r2SCAN with HSE06 band edges predicts that a Si vacancy in 2H-elemental silicon (remark: In silicon so small a cell misses the pairing of the vacancy's bonds, so +1 comes out stable, which it isn't, and in r2SCAN the levels were 0.4 eV off) has a full width at half maximum of the emission band at 300 K for electron capture at charge 0 of 0.20 eV.